{"compound": "GaYN2", "space_group": "No. 26", "method": "HSEsol", "calculated smallest direct gap [eV]": 2.314}